Calculated properties

AgZn₂InS₄ in Pmn2₁, No. 31, wavelength: 405, thickness: 500, diameter: 20, bias: 1.2, gap: HSE06, bands: semilocal; a photodiode's simulation (drift-diffusion, with HSE06's gap and AMSET on r2SCAN's bands); quantum efficiency under 405 nm illumination 96 %; saturation current density J_sat 6331.1 A/cm²
HgZn5Se3S3 in Pmm2, wavelength: 405, thickness: 500, diameter: 20, bias: 1.2, gap: HSE06, bands: semilocal; a photodiode's simulation (drift-diffusion, with HSE06's gap and AMSET on r2SCAN's bands); quantum efficiency under 405 nm illumination 99 %; saturation current density J_sat 5537.8 A/cm²